crystal & space group & system & observed & functional & remark & result \\
\hline
tetragonal Zr$_{4}$RhGa & #97 & neutral Rh-site vacancy (V$_\text{Rh}$), 24-atom cell & - & r²SCAN & - & density of states within about 0.4 eV of the Fermi level 0.969 states/eV per atom \\
rhombohedral TiAl$_{3}$ & #166 & - & - & GGA-PBEsol & - & density of states within about 0.4 eV of the Fermi level 0.561 states/eV per atom \\
W2RuNi & - & (100) film, about 8 Å thick ({110} on the underlying tetragonal axes), with Co for the outermost Ni & - & GGA-PBEsol & - & mean distance to the nearest neighbour 2.588 Å; height between the outermost atoms 5.612 Å; distance from a replaced site to the nearest atom of the rest of the film 2.561 Å \\
monoclinic TiNbGe$_{2}$Si$_{2}$ (100) surface & #5 & 8.5 Å film & - & GGA-PBEsol & - & work function 4.29 eV \\
monoclinic Na$_{2}$TlAs & #11 & substitutional Pb impurity at the Na site (Pb$_\text{Na}$) (next to 4 As, 5 Na and 3 Tl), 1 in 24 & - & SOGGA & doubtful: it includes the strain energy of another functional's geometry & substitution energy 0.89 eV \\
trigonal PtNiAgAl$_{3}$ & #156 & - & - & r²SCAN & - & formation energy -0.43 eV per atom \\
orthorhombic SrPtIn (010) surface & #62 & 9.1 Å film & - & r²SCAN & - & density of states within about 0.2 eV of the Fermi level 0.576 states/eV per atom \\
monoclinic Ga$_{4}$AlIn$_{3}$As$_{4}$Sb$_{4}$ & #8 & - & - & GGA-PBEsol & - & formation energy -0.01 eV per atom \\
orthorhombic BaSeS & #63 & isolated sheet, 1 layer & - & HSEsol & - & calculated smallest direct gap 2.359 eV \\
orthorhombic BaMgGe & #62 & - & - & LDA & - & formation energy -0.57 eV per atom \\
cubic MnCo$_{2}$Sn & #225 & - & ordered moment 3.6 μB (L2_1, for Mn) & AM05 & - & density of states within about 0.4 eV of the Fermi level 0.514 states/eV per atom; spin polarisation near the Fermi level 33.67 %; largest spin moment on one atom 3.153 μB \\
MgCd2SeTe2 & Cm & neutral Te vacancy (site 2 of 4), 36-atom cell & - & HSE12 & - & calculated widest gap near the Fermi level 2.240 eV; calculated gap between filled and empty levels 2.240 eV \\